formula & space group & case & theory & remark & result & measured \\
\hline
Cr$_{2}$Se$_{3}$ & P$\bar{3}$1c & Ti incorporated on the Cr sublattice (site 2 of 3), 1 in 16 & PET-OMat-S (machine-learned potential) & - & substitution energy -1.71 eV & - \\
Sr$_{3}$IrN$_{3}$ & P6$_{3}$/m & C incorporated on the N sublattice, 1 in 12 & MACE-MPA-0 (machine-learned potential) & - & substitution energy 1.49 eV & - \\
scheelite-type YVO$_{4}$ & - & Co incorporated on the vanadium sublattice, 1 in 4 & DFT-r2SCAN & - & net spin moment of the cell 4 μB; largest spin moment on one atom 2.405 μB & - \\
CsClF$_{2}$ & R$\bar{3}$m & S incorporated on the Cl sublattice, 1 in 8 & vdW-DF & doubtful: it includes the strain energy of another functional's geometry & substitution energy 0.83 eV & - \\
TiTaSn$_{4}$ & I4/mcm & neutral antisite Sn on the Ti sublattice, 24-atom cell & DFT (LDA) & - & density of states within about 0.4 eV of the Fermi level 0.653 states/eV per atom & - \\
RbMoPO5Cl & P4/nmm & (100) surface, 12.9 Å film & DFT-PBEsol & - & largest spin moment on one atom 0.371 μB & - \\
Sc$_{3}$SiC & Pm$\bar{3}$m & Sn incorporated on the Si sublattice, 1 in 7 & DFT-r2SCAN & - & lattice constant a 4.433 Å; mean distance from the doped site to its 12 nearest neighbours 3.179 Å; change in volume per atom 1.005 % & - \\
ordered Cd$_{0.75}$Hg$_{0.25}$Te & P$\bar{4}$m2 & - & r2SCANh & - & calculated widest gap near the Fermi level 1.154 eV; calculated gap between filled and empty levels 1.154 eV & Cd0.75Hg0.25Te (alloy, F-43m): optical gap 1.15 eV (film, electrodeposited as x = 0.72, annealed at 300 C with Hg loss, optical absorption) \\
Sc$_{6}$In$_{2}$N & Fm$\bar{3}$m & - & DFT (LDA) & doubtful: it includes the strain energy of another functional's geometry & energy of formation -0.91 eV/atom & - \\
MgScNb$_{2}$N$_{4}$ & P2/m & neutral antisite Sc on the Mg sublattice, 32-atom cell & DFT-PBEsol & - & density of states within about 0.4 eV of the Fermi level 0.321 states/eV per atom & - \\
Sc4STe5 & C2/m & (010) surface, 7.8 Å film & HSE03 & - & calculated smallest direct gap 0.663 eV & - \\
PdTl$_{2}$Br$_{2}$Cl$_{4}$ (100) surface & I4/mmm & 10.4 Å film & DFT-HSE06 & - & ionization energy 7.68 eV & - \\
Y$_{4}$TeS$_{4}$ & P$\bar{1}$ & - & DFT-r2SCAN & - & lattice constant a 3.985 Å; lattice constant b 7.078 Å; lattice constant c 8.963 Å; density 4.367 g/cm³; mean distance to the nearest neighbour 2.734 Å; mean distance from Te to its 6 nearest neighbours 3.044 Å & - \\
Sr2Fe3O3S2 & Pbam & Bi substituting for S, 1 in 8 & DFT-r2SCAN & - & density of states within about 0.4 eV of the Fermi level 0.228 states/eV per atom; spin polarisation near the Fermi level -58.35 %; net spin moment of the cell 47 μB; largest spin moment on one atom 3.514 μB & - \\
Mg4Sc3Ag & P4/mmm & Hf substituting for Sc (14-fold site), 1 in 12 & WC & - & density of states within about 0.4 eV of the Fermi level 0.853 states/eV per atom & - \\
Ga3PAs2 & C2221 & - & WC & doubtful: it includes the strain energy of another functional's geometry & energy of formation -0.33 eV/atom & - \\